NH on Ru(0001)-(1×1)-H with H in fcc hollow sites, molecular adsorption, coverage 0.99 nm⁻²
functional: rev-vdW-DF2
remark: at best metastable, as a reacted form is lower in r2SCAN+rVV10; a bond of the surface opens
shortest bond from adsorbate N to surface Ru: 2.00 Å